Compound; Case; Functional; Result
monoclinic hafnia; F_O-Zr_Hf associate, -1 charge state, on the oxygen site with 3 hafnium neighbors between 2.04 and 2.14 Å; r2SCAN meta-GGA; "average Bader charge of 2 O atoms 3.2 Å from the defect center (lower-valued of 2 types at that distance) -1.38 e; net Bader charge of one oxygen atom located 3.2 Å from the center of the defect, for the higher-valued of 2 kinds of site there -1.30 e; Bader partial charge q on one hafnium atom lying 3.2 Å from the defect center 2.66 e; Bader partial charge q on one oxygen atom lying 3.3 Å from the defect center -1.30 e; Bader partial charge q on one oxygen atom lying 3.5 Å from the defect center -1.36 e; Bader partial charge q on one hafnium atom lying 3.7 Å from the defect center 2.61 e"
bare TiO2 anatase (101) surface; O atom (bonded to C) of intact adsorbed CoCp(CO)2, areal coverage of 0.86 per square nanometer; r2SCAN on r2SCAN+rVV10 geometries; "Q_Bader of O (ground state) -1.14 e; Bader charge on O in the core-hole state, including the charge of the hole -0.67 e; increase in the adsorbate's Bader electron population with the core hole (an overestimate of the charge transfer) 0.08"